RPBE run on single Ru adatom on Cu(100) with Si in a quarter of its top layer (remark: the same calculation in r2SCAN+rVV10 missed its lab check on metal adatoms; the adatom is metastable, as it's lower once it enters or rearranges the surface; functionals disagree on its spin; the added element's arrangement is assumed) finished: adsorption energy from the free atom (negative if bound) = -4.029 eV